Calculated properties

[r2SCAN on r2SCAN+rVV10 geometries] ruthenium (0001) bearing a complete H adlayer in the fcc positions, C atom (in C3H7O; bonded to 3 H and C; one of 2 alike) of reacted acetone (turned into C3H7O (with H from the slab, on Ru)), coverage 0.99 per nm² (remark: other products may be lower; the hole is probably overscreened in this small cell): final-state Bader charge of C, including the core-hole charge = -1.13 e, core-hole-induced increase in the adsorbate's Bader electron count (overestimates CT) = 0.32